Computed values

crystal; symmetry; theory; lowest q = 0 optical phonon frequency ν_opt (minus sign if imaginary) [cm⁻¹]
LiIn₄I₅; R3̄m; PET-OMat-S (machine-learned potential); 22.51